(110)-oriented pyrochlore samarium zirconate surface; r2SCAN (remark: on (110), C next to Zr, H to O); dissociative adsorption energy of CH4 (adjacent fragments) with the functional used in this run -1.20 eV